Simulation summary

BaSn₂S₄ (space group Pnma) was studied in HSE, where its calculated least direct gap equals 2.16 eV, its calculated band gap with spin-orbit coupling equals 2.03 eV and its calculated least direct gap with spin-orbit coupling equals 2.15 eV. Within r²SCAN, Li2AgCuS2 (space group Ibam) is found to have a calculated least direct gap of 2.55 eV. AgNbWO₆ (space group P3̄1c) was studied in r²SCAN, where its calculated least direct gap equals 1.98 eV and its calculated band gap with spin-orbit coupling equals 1.73 eV. K₆O₃Cl (space group P2₁/m) was studied in HSE, where its calculated least direct gap equals 0.18 eV. Within HSE, InGaAl₂Cl₈ (space group P3̄m1) is found to have a calculated least direct gap of 4.88 eV and a calculated band gap with spin-orbit coupling of 4.70 eV. Within HSE, CuMnPtS₄ (space group Imma) is found to have a calculated least direct gap of 0.79 eV. ZnMnO2 (space group I-42d) was studied in HSE, where its calculated least direct gap equals 2.17 eV. Within HSE, Ba₂YF₇ (space group Pnma) is found to have a calculated least direct gap of 8.27 eV and a calculated band gap with spin-orbit coupling of 8.26 eV.